Computed values

ordered GaSe0.75S0.25 [P3m1, trigonal]; r2SCAN+D4; volume 24 Å³ per atom
Li4Tl3GaSe8 [R3m]; GGA-PBE; volume 27 Å³ per atom
ScTaBi2Cl2 [P2/m, monoclinic]; r2SCAN+D3(BJ); volume 25 Å³ per atom
HfTaN2 [P-6m2], at 6 GPa; rSCAN; volume 11 Å³ per atom
CaMn2S3 [P-3m1, trigonal]; GGA-PBEsol; volume 18 Å³ per atom
CdHgSSe [R3m]; Stillinger-Weber (force field); volume 26 Å³ per atom
ordered In0.5Ga0.5N [Pmc21, orthorhombic], -1% [001] uniaxial strain; GGA-PBE; volume 14 Å³ per atom
BaGa5 [P6/mmm, hexagonal]; GGA-PBE; volume 23 Å³ per atom
WMoS4 [P-6m2]; PET-OMat-S+D3(BJ) (machine-learned potential); volume 18 Å³ per atom
CoNiSi2 [P21], +3% uniaxial strain along [001]; PET-MAD-S 1.6 (machine-learned potential); volume 11 Å³ per atom
ordered Ba0.5Sr0.5TiO3 [Imm2, orthorhombic]; rigid-ion Morse (force field) (remark: doubtful); volume 12 Å³ per atom
SbScS3 [R3c, rhombohedral], pressurized to 0.5 GPa; DFT-LDA; volume 22 Å³ per atom